{"compound": "hydroxylated α-cristobalite SiO₂(101) (single silanols, 4.9 OH/nm²)", "system": "surface O atom (bonded to H and Si, and to Sc of the adsorbate; 0.2 Å above the adsorbate-free surface's top heavy atom) beside intact adsorbed ScCp3, coverage 0.61 × 10¹⁴ cm⁻²", "method": "r²SCAN on r²SCAN+rVV10 geometries", "remark": "partly dissociated, with a bond stretched by over 18%", "Bader charge of O (ground state) [e]": -1.50, "Bader charge of O (with the core hole, counting its charge) [e]": -1.05}